{"compound": "B4 zinc(II) oxide", "system": "complex formed by N incorporated on the O sublattice and a Zn interstitial, charge state +1, C1 symmetry", "method": "HSE06 at r2SCAN's lattice", "interatomic distance d_N–Zn from the defect N, averaged over 3 adjacent Zn atoms [Å]": 1.957}